Computed values

1. AgTaS<sub>3</sub> (Cmcm), native Ta interstitial, under the most favorable growth conditions for the defect: r²SCAN with HSE06 band edges (remark: further charges may be stable) formation energy with Fermi level in mid gap 3.57 eV